Simulation summary

| Crystal | Case | Method | Remark | Result |
|---|---|---|---|---|
| fluorinated MgO(111), with 13.1 bridging F per nm², after replacing 6.6 O per nm² by 2 F each | reaction O(surface) + 2 HF(g) → 2 F(surface) + H2O(g), 0.92 nm² cell | RPBE//r2SCAN+rVV10 | not checked against measurements; a rebuilt layer, which a real surface needn't reach | mean energy change of the reaction on going from zero to this coverage -1.77 eV; mean reaction energy between 4.4 nm⁻² and this coverage -2.00 eV |
| H-terminated Ge(111) (one H per top Ge atom) with 2.4 H per nm² replaced by I | reaction H(surface) + HI(g) → I(surface) + H2(g), 1.25 nm² supercell | HSE06//r2SCAN+rVV10 | r2SCAN+rVV10 missed its lab check on metals | mean energy change of the reaction on going from zero to this coverage -0.81 eV; mean reaction energy between 0.8 nm⁻² and this coverage -0.80 eV |
| Si(111) terminated with 1 ML H (one per top Si atom) and carrying an extra 5.2 H/nm² | reaction H(g) → H(surface), 1.15 nm² supercell | rev-vdW-DF2//r2SCAN+rVV10 | r2SCAN+rVV10 missed its lab check on metals; a rebuilt layer, which a real surface needn't reach | mean energy change of the reaction on going from zero to this coverage -2.32 eV |
| initially bare W(110), after adsorbing 4.7 F per nm² | reaction F(g) → F(surface), 0.85 nm² cell | rev-vdW-DF2//r2SCAN+rVV10 | r2SCAN+rVV10 missed its lab check | mean energy change of the reaction on going from zero to this coverage -5.09 eV |
| surface-hydroxylated m-ZrO2(-111) having 4.5 bridging hydroxyls (OH) per nm² and then taking up 1.5 HF/nm² | reaction HF(g) → HF(surface, split or whole), 1.33 nm² supercell | HSE06//r2SCAN+rVV10 | not checked against measurements; a rebuilt layer, which a real surface needn't reach | mean energy change of the reaction on going from zero to this coverage -1.65 eV; mean reaction energy between 0.8 nm⁻² and this coverage -1.63 eV |
| HF-exposed a-HfO2 (initially 6.7 OH/nm²), HF uptake 3.3 nm⁻² | reaction HF(g) → HF(surface, split or whole), 1.20 nm² supercell | rev-vdW-DF2//r2SCAN+rVV10 | not checked against measurements; a rebuilt layer, which a real surface needn't reach; one patch of a glass that a learned potential made | mean energy change of the reaction on going from zero to this coverage -1.37 eV; mean reaction energy between 1.7 nm⁻² and this coverage -1.22 eV |
| initially bare Si0.5Ge0.5(100), with buckled dimers (p(2×2)), after adsorbing 3.3 HCl per nm² | reaction HCl(g) → HCl(surface, split or whole), 1.23 nm² supercell | HSE06//r2SCAN+rVV10 | r2SCAN+rVV10 missed its lab check on metals; one random arrangement of the alloy | mean energy change of the reaction on going from zero to this coverage -2.36 eV; mean reaction energy between 1.6 nm⁻² and this coverage -2.45 eV |
| initially bare (10-10)-oriented GaN after a surface uptake of 6.1 × 10¹⁴ HCl/cm² | reaction HCl(g) → HCl(surface, split or whole), 0.99 nm² supercell | RPA@PBEsol//r2SCAN+rVV10 | not checked against measurements | mean energy change of the reaction on going from zero to this coverage -2.84 eV |
| fluorinated rutile-type TiO2(110) (restructured, F in on-top and bridging positions) after a surface uptake of 0.9 HF nm⁻² | reaction HF(g) → HF(surface, split or whole), 1.15 nm² supercell | r2SCAN+rVV10 | not checked against measurements; sensitive to the slab's thickness | mean energy change of the reaction on going from zero to this coverage -1.06 eV |
| hydroxylated bixbyite In2O3(111), with 3.4 bridging OH per nm², after replacing 3.4 OH per nm² by F | reaction OH(surface) + 1/2 F2(g) → F(surface) + 1/2 O2(g) + 1/2 H2(g), 1.78 nm² supercell | HSE06//r2SCAN+rVV10 | not checked against measurements | mean energy change of the reaction on going from zero to this coverage -0.62 eV |
| HF-adsorbed fluorinated wurtzite ZnO(0001) (5.5 HF/nm² on a surface with 5.6 bridging F/nm²) | reaction HF(g) → HF(surface, split or whole), 1.08 nm² supercell | rev-vdW-DF2//r2SCAN+rVV10 | not checked against measurements; a rebuilt layer, which a real surface needn't reach; the polar slab has an unscreened field | mean energy change of the reaction on going from zero to this coverage -1.36 eV; mean reaction energy between 3.7 nm⁻² and this coverage -1.49 eV |
| initially bare Cu(100), after adsorbing 15.8 Cl per nm² | reaction HCl(g) → Cl(surface) + 1/2 H2(g), 1.01 nm² cell | RPBE//r2SCAN+rVV10 | r2SCAN+rVV10 missed its lab check; a rebuilt layer, which a real surface needn't reach | mean energy change of the reaction on going from zero to this coverage -0.17 eV |